When a W atom (bonded to 14 W at 2.73 to 3.22 Å; 4.4 Å into the electrode from the electrode's outer plane) in a stack of amorphous Al2O3 between W(110) electrodes is calculated with r2SCAN ΔSCF (remark: atoms' shifts narrowly missed their lab check; one small model of the interface; the stack has a lower, rebuilt form), the W 4f7/2 BE (vs. E_F, calibrated to one measured line) is 31.10 eV and the W 4f core-level shift (CLS) with respect to the mean line inside the electrode is -0.01 eV.

We ran r2SCAN ΔSCF on a W atom (bonded to 10 W at 2.65 to 3.15 Å and 1 Hf at 3.15 Å; 3.8 Å from the defect's centre; in the electrode's outer plane) at N on O's site (1.5 Å outside the electrode's outer plane) in a stack of monoclinic HfO2(010) with tungsten(110) top and bottom electrodes (remark: atoms' shifts narrowly missed their lab check; one small model of the interface; atoms move off their sites) and found that its W 4f7/2 BE (vs. E_F, calibrated to one measured line) is 30.51 eV and its W 4f core-level shift relative to the mean binding energy inside the defect-free electrode is -0.51 eV.